We ran r2SCAN+rVV10 on C4H5O3F3 in C2 and found that its density of states effective mass for electrons is 15 mₑ, its Nc at room temperature is 1.5e+21 per cm³, its splitting between the lowest and second-lowest conduction bands is 0.11 eV, its mh* is 11 mₑ, its density of states effective mass of holes is 13 mₑ and its VB effective density of states at room temperature is 1.2e+21 per cm³.

When C18H20CuN6O10 in P-1 is calculated with r2SCAN+rVV10, the density of states effective mass for electrons is 12 mₑ, the Nc at room temperature is 1.1e+21 per cm³, the separation between the lowest conduction band and the next one of the same spin is 0.17 eV, the energy distance to the bottom of the conduction band of opposite spin is 0.16 eV, the mh* is 22 mₑ and the density of states effective mass of holes is 6.2 mₑ.

We ran r2SCAN+rVV10 on Cu₂AsBr₅ in P1, #1 and found that its density of states effective mass for electrons is 3.0 mₑ, its Nc at room temperature is 1.3e+20 per cm³, its splitting between the lowest and second-lowest conduction bands is 0.91 eV, its mh* is 2.6 mₑ, its density of states effective mass of holes is 3.2 mₑ and its VB effective density of states at room temperature is 1.4e+20 per cm³.

We ran r²SCAN on cerium thorium oxide (Ce₄ThO₁₀) in I4/m, #87 and found that its density of states effective mass for electrons is 38 mₑ, its Nc at room temperature is 5.8e+21 per cm³, its splitting between the lowest and second-lowest conduction bands is 0.00 eV, its mh* is 1.7 mₑ, its density of states effective mass of holes is 7.4 mₑ and its VB effective density of states at room temperature is 5e+20 per cm³.

We ran r²SCAN on Ca₃Li₄Si₂N₆ in C2/m, #12 and found that its density of states effective mass for electrons is 1.1 mₑ, its Nc at room temperature is 2.9e+19 per cm³, its splitting between the lowest and second-lowest conduction bands is 1.09 eV, its mh* is 0.94 mₑ, its density of states effective mass of holes is 2.0 mₑ and its VB effective density of states at room temperature is 7.3e+19 per cm³.

When terbium neptunium nitride (Tb₂NpN₄) in Pbam, #55 is calculated with r²SCAN, the density of states effective mass for electrons is 2.8 mₑ, the Nc at room temperature is 1.2e+20 per cm³, the separation between the lowest conduction band and the next one of the same spin is 0.00 eV, the mh* is 7.0 mₑ, the density of states effective mass of holes is 7.9 mₑ and the VB effective density of states at room temperature is 5.5e+20 per cm³.

We ran r2SCAN+rVV10 on intermetallic CsRbSr₂Bi₂ in P4mm, #99 and found that its density of states effective mass for electrons is 0.20 mₑ, its Nc at room temperature is 2.2e+18 per cm³, its splitting between the lowest and second-lowest conduction bands is 0.95 eV, its mh* is 1.3 mₑ, its density of states effective mass of holes is 1.2 mₑ and its VB effective density of states at room temperature is 3.3e+19 per cm³.

We ran r²SCAN on Cs2PtF5 in P4/mmm and found that its density of states effective mass for electrons is 4.5 mₑ, its Nc at room temperature is 2.4e+20 per cm³, its separation between the lowest conduction band and the next one of the same spin is 0.69 eV, its mh* is 0.38 mₑ, its density of states effective mass of holes is 4.5 mₑ and its VB effective density of states at room temperature is 2.4e+20 per cm³.

We ran r²SCAN on sodium mercury osmium oxide (Na₂Hg₂OsO₆) in C2/m, #12 and found that its density of states effective mass for electrons is 5.5 mₑ, its Nc at room temperature is 3.2e+20 per cm³, its splitting between the lowest and second-lowest conduction bands is 0.02 eV, its mh* is 1.7 mₑ, its density of states effective mass of holes is 8.0 mₑ and its VB effective density of states at room temperature is 5.7e+20 per cm³.

When SrBaH₂F₆ in C2/c, #15 is calculated with r²SCAN, the density of states effective mass for electrons is 0.51 mₑ, the Nc at room temperature is 9.3e+18 per cm³, the splitting between the lowest and second-lowest conduction bands is 0.91 eV, the mh* is 12 mₑ, the density of states effective mass of holes is 11 mₑ and the VB effective density of states at room temperature is 8.7e+20 per cm³.

When UCeH₂Br₄ in P6̄m2, #187 is calculated with r2SCAN+rVV10, the density of states effective mass for electrons is 13 mₑ, the Nc at room temperature is 1.1e+21 per cm³, the separation between the lowest conduction band and the next one of the same spin is 0.06 eV, the mh* is 38 mₑ, the density of states effective mass of holes is 19 mₑ and the VB effective density of states at room temperature is 2.1e+21 per cm³.

When cesium rubidium silver fluoride (Cs₃RbAg₂F₉) in P3̄m1, #164 is calculated with r²SCAN, the density of states effective mass for electrons is 9.5 mₑ, the Nc at room temperature is 7.4e+20 per cm³, the separation between the lowest conduction band and the next one of the same spin is 0.00 eV, the mh* is 4.1 mₑ, the density of states effective mass of holes is 5.5 mₑ and the VB effective density of states at room temperature is 3.3e+20 per cm³.

We ran r2SCAN+rVV10 on C₂₆H₂₆Br₂N₄O₂ in P1̄, #2 and found that its density of states effective mass for electrons is 3.5 mₑ, its Nc at room temperature is 1.7e+20 per cm³, its splitting between the lowest and second-lowest conduction bands is 2.14 eV, its mh* is 6.6 mₑ, its density of states effective mass of holes is 5.6 mₑ and its VB effective density of states at room temperature is 3.3e+20 per cm³.

We ran r2SCAN+rVV10 on Sr5As3H in P63/mcm and found that its density of states effective mass for electrons is 2.0 mₑ, its Nc at room temperature is 7.1e+19 per cm³, its splitting between the lowest and second-lowest conduction bands is 0.00 eV, its mh* is 0.28 mₑ, its density of states effective mass of holes is 0.29 mₑ and its VB effective density of states at room temperature is 3.8e+18 per cm³.

We ran r²SCAN on zinc tungsten nitride (ZnWN₂) in P6₃/mmc, #194 and found that its density of states effective mass for electrons is 1.6 mₑ, its Nc at room temperature is 5e+19 per cm³, its splitting between the lowest and second-lowest conduction bands is 1.21 eV, its mh* is 0.66 mₑ, its density of states effective mass of holes is 0.65 mₑ and its VB effective density of states at room temperature is 1.3e+19 per cm³.

When KCuS in Pnma is calculated with r2SCAN+rVV10, the density of states effective mass for electrons is 0.71 mₑ, the Nc at room temperature is 1.5e+19 per cm³, the splitting between the lowest and second-lowest conduction bands is 0.22 eV, the mh* is 1.0 mₑ, the density of states effective mass of holes is 7.4 mₑ and the VB effective density of states at room temperature is 5.1e+20 per cm³.